r²SCAN+SOC predicts that mobile electrons in AgCd2GaSe4 [Pm] (remark: The undoped crystal's own electrons and holes change the coefficient by 10 μV/K or more up to 10²⁰ per cm³ at 300 K, up to 10²⁰ at 600 K and up to 10²⁰ at 900 K, and the second set's often at heavier doping and lower temperature too. Those values, of which some even have their sign reversed, hang on the gap, and on giving electrons and holes the same relaxation time. r2SCAN usually makes a gap too narrow. HSE06 gives these bands a gap of 0.02 eV) has a thermopower at 600 K for a doping level of 1e+18 cm⁻³ of -4 uV/K, a thermopower at 600 K for a doping level of 1e+19 cm⁻³ of -11 uV/K and a thermopower at 600 K for a doping level of 1e+20 cm⁻³ of -65 uV/K.